We ran HSE06 on the (100) facet of MoAl intermetallic (P4/nmm) (6.4 Å film) and found that its mean density of states in a window of roughly ±0.2 eV centred on EF is 0.599 states/eV per atom. When the (100) facet of HfAg3 intermetallic (P4/nmm) (4.8 Å film) is calculated with HSE06, the mean density of states in a window of roughly ±0.2 eV centred on EF is 0.504 states/eV per atom. When the (010) facet of iridium bismuth selenide (IrBiSe) (P2_1/c) (9.5 Å film) is calculated with GGA-PBEsol, the mean density of states in a window of roughly ±0.2 eV centred on EF is 0.667 states/eV per atom. When the (110) facet of platinum gallium germanide (PtGaGe) (F-43m) (4.2 Å film) is calculated with HSE12s+SOC, the mean density of states in a window of roughly ±0.2 eV centred on EF is 0.308 states/eV per atom. When the (101) facet of Hf5PtZn4 intermetallic (P4/mmm) (6.5 Å film) is calculated with r²SCAN+D3(BJ)-ATM+SOC, the mean density of states in a window of roughly ±0.2 eV centred on EF is 0.774 states/eV per atom. We ran LDA on the (100) facet of ZrIrCu intermetallic (Cmcm) (4.2 Å film) and found that its mean density of states in a window of roughly ±0.2 eV centred on EF is 0.758 states/eV per atom. When a sheet of NbS2 (P-6m2) (4 layers) is calculated with HSEsol, the mean density of states in a window of roughly ±0.2 eV centred on EF is 0.740 states/eV per atom. When a thin film exposing the (110) face of TaRh2Al intermetallic (about 10 Å thick, with In for the outermost Al) is calculated with HISS (remark: doubtful), the mean density of states in a window of roughly ±0.2 eV centred on EF is 0.544 states/eV per atom. When the (010) surface of Pd2AsTe (P21/c) (16.1 Å film) is calculated with r²SCAN, the mean density of states in a window of roughly ±0.2 eV centred on EF is 0.488 states/eV per atom. When the (001) facet of Ti2BN (Cmcm) (9.0 Å film) is calculated with TASK, the mean density of states in a window of roughly ±0.2 eV centred on EF is 0.353 states/eV per atom. When the (11-20) facet of MoNiCu intermetallic (P-6m2) (10.2 Å film) is calculated with GGA-PBEsol, the mean density of states in a window of roughly ±0.2 eV centred on EF is 1.004 states/eV per atom. When Ta4Pt (I4/m) is calculated with LDA, the mean density of states in a window of roughly ±0.2 eV centred on EF is 0.765 states/eV per atom. We ran vdW-DF2 on a thin film exposing the (11-20) face of lanthanum rhodium germanide (LaRhGe) (about 8 Å thick (on the ordered crystal's own axes), with Pb for the outermost Ge) and found that its mean density of states in a window of roughly ±0.2 eV centred on EF is 0.805 states/eV per atom. When ZrTa3Ga2 intermetallic (Fmm2) is calculated with GGA-PBEsol, the mean density of states in a window of roughly ±0.2 eV centred on EF is 0.492 states/eV per atom, the G_Hill is 113.3 GPa, the modulus of elasticity (Hill average) is 280.8 GPa, the Hill-averaged Poisson ratio is 0.239, the longitudinal sound velocity vl (polycrystalline) is 5.147 km/s and the S-wave velocity of the polycrystalline material is 3.013 km/s. When the (0001) facet of Pd2Cu7 intermetallic (P-31m) (12.5 Å film) is calculated with GGA-PBEsol, the mean density of states in a window of roughly ±0.2 eV centred on EF is 0.356 states/eV per atom. When the (110) facet of RhInBi intermetallic (F-43m) (11.4 Å film) is calculated with HSE06 (remark: doubtful), the mean density of states in a window of roughly ±0.2 eV centred on EF is 0.393 states/eV per atom.